Simulation summary

Q: What does an independent-particle absorption spectrum (r²SCAN, shifted to G0W0's gap) give for Te2Se [P63mc, no. 186] (remark: by direct transitions alone, 0.07 eV above the indirect gap)?
A: The photon energy at which absorption reaches 1 per μm is 0.79 eV.

Q: What does an independent-particle absorption spectrum (r²SCAN+rVV10, shifted to G0W0's gap) give for Sb2Te2S [R-3m, no. 166] (remark: 0.37 eV above the gap)?
A: The photon energy at which absorption reaches 1 per μm is 0.86 eV.

Task: estimate the r²SCAN with independent particles and HSE06's gap, where absorption reaches 1 per μm result for AlSiTe3 [P-31m] (remark: by direct transitions alone, 0.47 eV above the indirect gap).
Answer: photon energy at which absorption reaches 1 per μm 1.97 eV

Q: What does r²SCAN+U with independent particles and r²SCAN+U's gap, where absorption reaches 1 per μm give for Cr8O21 [P-1, no. 2] (remark: by direct transitions alone, 0.06 eV above the indirect gap)?
A: The photon energy at which absorption reaches 1 per μm is 1.57 eV.

Task: estimate the r²SCAN with independent particles and HSE06's gap, where absorption reaches 1 per μm result for YAgW2O8 [C2/m, no. 12].
Answer: photon energy at which absorption reaches 1 per μm 4.80 eV

Task: estimate the an independent-particle absorption spectrum (r²SCAN, shifted to HSE06's gap) result for ScCrOSe2 [Pnma] (remark: by direct transitions alone, 0.44 eV above the indirect gap).
Answer: photon energy at which absorption reaches 1 per μm 1.86 eV

Q: What does r²SCAN+rVV10 with independent particles and HSE06's gap, where absorption reaches 1 per μm give for Ga2Se5 [I4/m] (gap: HSE06, wavelength: 589, thickness: 500) (remark: by direct transitions alone, 0.07 eV above the indirect gap)?
A: The photon energy at which absorption reaches 1 per μm is 2.36 eV.

Task: estimate the r²SCAN+rVV10 with independent particles and HSE06's gap, where absorption reaches 1 per μm result for SrAg2SiSe4 [I222, no. 23] (remark: by direct transitions alone, 1.38 eV above the indirect gap).
Answer: photon energy at which absorption reaches 1 per μm 2.35 eV

Task: estimate the r²SCAN with independent particles and HSE06's gap, where absorption reaches 1 per μm result for Zn2GeSe4 [I-42m].
Answer: photon energy at which absorption reaches 1 per μm 2.62 eV

Q: What does r²SCAN+rVV10 with independent particles and HSE06's gap, where absorption reaches 1 per μm give for Mg2TeSe [P-4m2]?
A: The photon energy at which absorption reaches 1 per μm is 3.04 eV.

Q: What does r²SCAN with independent particles and HSE06's gap, where absorption reaches 1 per μm give for Sb16Se21S3 [P-1, no. 2]?
A: The photon energy at which absorption reaches 1 per μm is 1.49 eV.

Task: estimate the an independent-particle absorption spectrum (r²SCAN+rVV10, shifted to HSE06's gap) result for BaIn2Sb4 [Pnma, no. 62] (remark: by direct transitions alone, 0.32 eV above the indirect gap).
Answer: photon energy at which absorption reaches 1 per μm 0.88 eV

Task: estimate the r²SCAN+U with independent particles and r²SCAN+U's gap, where absorption reaches 1 per μm result for double perovskite Ba2MnMoO6.
Answer: photon energy at which absorption reaches 1 per μm 1.83 eV

Task: estimate the r²SCAN with independent particles and HSE06's gap, where absorption reaches 1 per μm result for LaMnN3 [C2/m, no. 12] (remark: by direct transitions alone, 0.42 eV above the indirect gap).
Answer: photon energy at which absorption reaches 1 per μm 2.36 eV

Task: estimate the r²SCAN with independent particles and HSE06's gap, where absorption reaches 1 per μm result for Ga2SiTe [I-42d, no. 122] (gap: HSE06, wavelength: 2000, thickness: 500) (remark: by direct transitions alone, 0.31 eV above the indirect gap).
Answer: photon energy at which absorption reaches 1 per μm 1.75 eV

Task: estimate the r²SCAN with independent particles and HSE06's gap, where absorption reaches 1 per μm result for ThTe2I2 [C2/m, no. 12] (remark: by direct transitions alone, 0.60 eV above the indirect gap).
Answer: photon energy at which absorption reaches 1 per μm 1.84 eV

Task: estimate the r²SCAN with independent particles and HSE06's gap, where absorption reaches 1 per μm result for alpha-SmB3O6 (gap: HSE06, wavelength: 589, thickness: 500) (remark: by direct transitions alone, 0.21 eV above the indirect gap).
Answer: photon energy at which absorption reaches 1 per μm 7.62 eV

Q: What does r²SCAN with independent particles and HSE06's gap, where absorption reaches 1 per μm give for Cu2CdSiTe2S2 [Fmm2, no. 42] (gap: HSE06, wavelength: 589, thickness: 500) (remark: by direct transitions alone, 0.37 eV above the indirect gap)?
A: The photon energy at which absorption reaches 1 per μm is 1.56 eV.

Q: What does r²SCAN with independent particles and HSE06's gap, where absorption reaches 1 per μm give for Cd4BeTe5 [I-4] (gap: HSE06, wavelength: 589, thickness: 30)?
A: The photon energy at which absorption reaches 1 per μm is 2.02 eV.

Q: What does r²SCAN with independent particles and G0W0's gap, where absorption reaches 1 per μm give for Ca4Mg3H14 [P-62m, no. 189] (gap: G0W0, wavelength: 589, thickness: 500) (remark: by direct transitions alone, 0.18 eV above the indirect gap)?
A: The photon energy at which absorption reaches 1 per μm is 5.74 eV.